Calculated properties

formula & space group & case & functional & remark & result \\
\hline
Be3 Se1 Te3 Zn1 & Pm & +2% biaxial strain parallel to (100), zero out-of-plane strain & GFN1-xTB (tight binding) & without LO-TO splitting & top zone-centre optical mode 636 cm^-1 \\
I6 Mg1 Pb2 & C2/m & uniaxial strain ∥ [010]: -3% & rVV10 & - & lowest zone-center optical phonon frequency (negative if imaginary) 13.65 cm^-1 \\